Computed values

## YIn(BO3)2 [No. 148]
r²SCAN results
max. polar LO freq.: 1379 cm⁻¹

## BaB2Se4 [Cccm]
r²SCAN and r²SCAN+rVV10 results
max. polar LO freq.: 623 cm⁻¹

## RbVP2S7 [No. 5]
r²SCAN+rVV10 and HSE06 results
max. polar LO freq.: 632 cm⁻¹

## RbVCl3 (rubidium vanadium chloride) [No. 194]
r²SCAN+U+rVV10 and HSE06 results
max. polar LO freq.: 331 cm⁻¹